Calculated properties

| compound | case | method | remark | result |
|---|---|---|---|---|
| bare W(110) surface | reaction Mo(MeCp)(CO)2(NO) → O* + C8H7MoNO2* (Mo(MeCp)(CO)2(NO) = dicarbonyl(methylcyclopentadienyl)(nitrosyl)molybdenum) at a full inhibitor layer of butanethiol (bound by BuSH → C4H9S* + ½ H2; 6.1 per nm²), less one molecule per cell,, supercell area 1.48 nm², p_gas = 10 Pa | transition-state theory on r2SCAN+rVV10 | not checked against measurements; a spectator ligand has slipped on or left its metal; from a constrained structure, not a true saddle; the inhibitors move aside, over an unknown barrier; the reference layer relaxed to a lower form; the top may be a constrained point on the way into the layer; with estimated vibrations | log10(r_net / s⁻¹) per site at 150 °C, competing reactions neglected -15.7; log10(r_net / s⁻¹) per site at 250 °C, competing reactions neglected -13.1; log10(r_net / s⁻¹) per site at 350 °C, competing reactions neglected -11.3 |
| amorphous RuO2 film on Ru(0001) bearing 3.8 OH/nm² (model of the native oxide on Ru) | reaction Ru(tmm)(CO)3 → Ru(tmm)(CO)2* + CO (Ru(tmm)(CO)3 = tricarbonyl(trimethylenemethane)ruthenium) at a full inhibitor layer of acetylacetone (enol) (bound by Hacac + OH* → C5H7O2* + H2O; 2.5 per nm²), supercell area 1.57 nm², p_gas = 10 Pa | transition-state theory on rev-vdW-DF2//r2SCAN+rVV10 | not checked against measurements; from a constrained structure, not a true saddle; its electronic state is in doubt; one patch of a glass that a learned potential made; the constraint may raise the top; the true top may be higher; with estimated vibrations | log10(r_net / s⁻¹) per site at 150 °C, competing reactions neglected -13.1; log10(r_net / s⁻¹) per site at 250 °C, competing reactions neglected -10.8; log10(r_net / s⁻¹) per site at 350 °C, competing reactions neglected -9.2 |
| bare Cu(100) | RuO4 adsorbed, 1.01 nm² cell | transition-state theory on r2SCAN+rVV10 | - | Arrhenius activation energy of molecular desorption at 250 °C 3.61 eV; log10 of the prefactor of molecular desorption in s⁻¹ at 250 °C 16.1; lg(k_des/s⁻¹), molecular desorption, T = 150 °C -26.9; lg(k_des/s⁻¹), molecular desorption, T = 250 °C -18.7; lg(k_des/s⁻¹), molecular desorption, T = 350 °C -13.1; lg(k_des/s⁻¹), molecular desorption, T = 450 °C -9.1 |
| amorphous SiO2 surface with an OH density of 4.1 nm⁻² | reaction O-H* + Ru(EtCp)2 → O-Ru(EtCp)* + EtCpH (Ru(EtCp)2 = bis(ethylcyclopentadienyl)ruthenium) at a full inhibitor layer of 1,2,4-triazole (bound by triazole + OH* → C2H2N3* + H2O; 3.4 per nm²), less one molecule per cell,, supercell area 1.45 nm², p_gas = 10 Pa | transition-state theory on rev-vdW-DF2//r2SCAN+rVV10 | not checked against measurements; one patch of a glass that a learned potential made; the slab has a lower form; with estimated vibrations | log10 k in s⁻¹ for the product desorption step at 250 °C 10.1 |
| β-Si3N4(0001) surface terminated with 6.0 OH nm⁻² and 6.0 NH nm⁻² | reaction O-H* + Ru(C6H6)(chd) → O-Ru(chd)(C6H6·H)* (Ru(C6H6)(chd) = (benzene)(1,3-cyclohexadiene)ruthenium), supercell area of 1.50 nm² | r2SCAN+rVV10 | the slab has a lower form | Bader charge on the reacting O atom in the transition state -1.57 e; Bader charge on the reacting H atom in the transition state 0.18 e; Bader charge on the reacting Ru atom in the transition state 0.78 e; Bader charge on the reacting C atom in the transition state -0.07 e |
| pristine (100) surface of TiN | reaction Mo(cht)(CO)3 → C10H7MoO3* + H* (by C-H scission, on the surface's metal atoms; Mo(cht)(CO)3 = tricarbonyl(cycloheptatriene)molybdenum) at a full inhibitor layer of bis(dimethylamino)dimethylsilane (bound by SiMe2(NMe2)2 → SiC4H12N* + C2H6N*; 1.1 per nm²), less one molecule per cell,, supercell area of 1.78 nm² | r2SCAN+rVV10 | - | Bader charge on the reacting C atom in the transition state -0.33 e; Bader charge on the reacting H atom in the transition state -0.32 e |
| bare Ru(0001) surface | reaction Ru(EtCp)2 → C14H17Ru* + H* (by C-H scission; Ru(EtCp)2 = bis(ethylcyclopentadienyl)ruthenium) at a full inhibitor layer of acetone (bound by acetone → C3H5O* + ½ H2; 4.4 per nm²), supercell area of 1.57 nm² | r2SCAN+rVV10 | not checked against measurements; a spectator ligand has slipped on or left its metal; an unconfirmed saddle; the inhibitors move aside, over an unknown barrier | apparent activation energy relative to the separated reactants 2.23 eV; energy barrier with respect to the adsorbed state 3.05 eV; increase in TS energy caused by the inhibitor, relative to the uninhibited surface, each at its best site 4.53 eV |
| bare Ru(0001) versus bare amorphous Al2O3 | initial uptake of (1-ethyl-1,4-cyclohexadiene)(ethylbenzene)ruthenium with no inhibitor, precursor at 10 Pa | transition-state theory on r2SCAN+rVV10 (no better than guessing on published processes) | this method missed its lab check on sticking probabilities; first steps on ideal surfaces, not a film's selectivity; one patch of a glass that a learned potential made; this approach missed its lab check on selectivity; uptake on Ru(0001) may be too high; uptake on bare Al2O3 is rough | log10 uptake-rate selectivity of Ru(0001) over bare Al2O3 at 150 °C 0.0; log10 uptake-rate selectivity of Ru(0001) over bare Al2O3 at 350 °C 5.2 |
| m-HfO2(-111) with surface hydroxyls present as bridging OH (2.3 nm⁻²) and terminal OH (2.3 nm⁻²) | reaction O-H* + HfCp(NMe2)3 → O-Hf(NMe2)3* + CpH (HfCp(NMe2)3 = (cyclopentadienyl)tris(dimethylamido)hafnium), supercell area of 1.31 nm² | r2SCAN+rVV10 | this method missed its lab check on barriers; a lower path may exist | energy barrier with respect to the adsorbed state 0.95 eV; apparent activation energy relative to the separated reactants -0.55 eV |
| Si0.5Ge0.5(100) carrying OH on the Si and H on the Ge of each dimer, alternately on either side of the row | reaction Ge-H* + MoO2Cl2 → Ge-(MoO2Cl2·H)*, supercell area of 1.22 nm² | rev-vdW-DF2//r2SCAN+rVV10 | r2SCAN+rVV10 missed its lab check on barriers; one random arrangement of the alloy | apparent activation energy relative to the separated reactants -0.10 eV |
| bare TaN(100), cubic phase, distorted | MoO2Cl2 adsorbed on a full inhibitor layer of acetic acid (bound by AcOH → C2H3O2* + ½ H2; 5.2 per nm²), supercell area 1.54 nm², p_gas = 10 Pa | transition-state theory on r2SCAN+rVV10 | not checked against measurements; the adsorbed precursor is ionized, so this holds only at about one per cell; the ideal slab's distortion is peculiar to this cell; with estimated vibrations | lg θ_eq for molecular adsorption at 400 °C, with no reactions considered -5.2 |
| hydroxylated (0001) surface of hexagonal La2O3 with 10.0 OH groups per nm² | bis(ethylcyclopentadienyl)ruthenium adsorbed on a full inhibitor layer of butanethiol (bound by BuSH + OH* → C4H9S* + H2O; 5.8 per nm²), supercell area of 1.20 nm² | rev-vdW-DF2//r2SCAN+rVV10 | not checked against measurements; crowded by its periodic images; the slab has a lower form; the surface has many forms, and lower ones may exist | molecular E_ads, negative for exothermic adsorption -0.50 eV |
| bare Mo(110) surface | reaction Si(NCO)4 → Si(NCO)3* + NCO* at a full inhibitor layer of aniline (bound by aniline → C6H6N* + ½ H2; 2.6 per nm²), less one molecule per cell,, supercell area 1.54 nm², p_gas = 10 Pa | transition-state theory on r2SCAN+rVV10 | not checked against measurements; with estimated vibrations | lg(k_rev/s⁻¹), T = 250 °C 12.1; log10 of the forward rate per site in s⁻¹ at 250 °C, ignoring the reverse reaction 4.2 |
| bare Co(0001) surface | reaction CoCp(CO)2 → Co(C5H5)(CO)* + CO* (CoCp(CO)2 = dicarbonyl(cyclopentadienyl)cobalt) at a full inhibitor layer of acetylacetone (enol) (bound by Hacac → C5H7O2* + ½ H2; 2.7 per nm²), supercell area of 1.47 nm² | rev-vdW-DF2//r2SCAN+rVV10 | not checked against measurements; from a constrained structure, not a true saddle; the inhibitors move aside, over an unknown barrier; the top may be a constrained point on the way into the layer | apparent activation energy relative to the separated reactants 1.08 eV; increase in TS energy caused by the inhibitor, relative to the uninhibited surface, each at its best site 3.48 eV |
| pristine (110) surface of NiAl | reaction Ru(EtCp)2 → C14H17Ru* + H* (by C-H scission; Ru(EtCp)2 = bis(ethylcyclopentadienyl)ruthenium) at a full inhibitor layer of butanethiol (bound by BuSH → C4H9S* + ½ H2; 6.5 per nm²), less one molecule per cell,, supercell area of 0.92 nm² | r2SCAN+rVV10 | the reference layer relaxed to a lower form | Bader charge on the reacting Al atom in the transition state 1.77 e; Bader charge on the reacting C atom in the transition state -0.27 e; Bader charge on the reacting H atom in the transition state -0.23 e |
| bare amorphous Al2O3 | tricarbonyl(trimethylenemethane)ruthenium adsorbed on a full inhibitor layer of aniline (bound by aniline → C6H6N* + H*; 2.7 per nm²), 1.11 nm² cell | transition-state theory on HSE06-D3(BJ)//r2SCAN+rVV10 | not checked against measurements; one patch of a glass that a learned potential made; with estimated vibrations | Arrhenius activation energy of molecular desorption at 250 °C 0.97 eV; lg(k_des/s⁻¹), molecular desorption, T = 150 °C 6.0; lg(k_des/s⁻¹), molecular desorption, T = 250 °C 8.3; lg(k_des/s⁻¹), molecular desorption, T = 350 °C 9.7 |